crystal  space group  theory  remark  bulk modulus [GPa]
HfMoS4  Pm  HSE06+D3(BJ)  -  58
ScZnIn  F-43m  HSE06  -  71
La$_2$PtAuZn$_4$  Amm2  SevenNet-l3i5 (machine-learned potential)  -  76
Ta$_4$Mo  R-3m  HISS  -  223
Ba$_3$CaFeRuO$_9$  P3m1  PBEsol  doubtful  129
BaMg$_2$Zn$_2$  I4/mmm  PET-MAD-S 1.6 (machine-learned potential)  -  31
Cd$_3$HgZn$_2$Te$_6$  Cm  PET-MAD-S 1.6 (machine-learned potential)  -  41
TaNb$_2$Pd$_6$Al$_3$  Cmmm  PBEsol  -  196
Al3P2N  I-4m2  PBEsol  -  109
TiWVC$_3$  P3m1  SevenNet-l3i5 (machine-learned potential)  -  319
Cs4Br2IClF4  Amm2  PBEsol  -  18
cubic Laves phase TaCr$_2$  -  PBEsol  -  263
Ga$_3$AlPBi$_2$As  Pmm2  PBEsol  -  55
Ti$_2$CuAl$_9$  P-3m1  HSE06  -  108
ZrTi2B2  I4/mmm  SevenNet-0 (machine-learned potential)  -  133
MgZn$_2$CdS$_2$Se$_2$  Pm  HSE06  -  60